Computed values

r2SCAN run on Ir7CuGe8 (Pm) finished: formation energy = -0.32 eV atom⁻¹
r2SCAN run on orthorhombic YIrSi (Pnma) finished: formation energy = -1.14 eV atom⁻¹